First-principles data

rhombohedral perovskite praseodymium orthoaluminate / r2SCAN / isotropic modulus of rigidity: 124 GPa / isotropic Young's modulus: 310 GPa / isotropic Poisson's ratio: 0.249 / elastic modulus C11: 372 GPa / elastic modulus C12: 138 GPa / elastic modulus C13: 99.8 GPa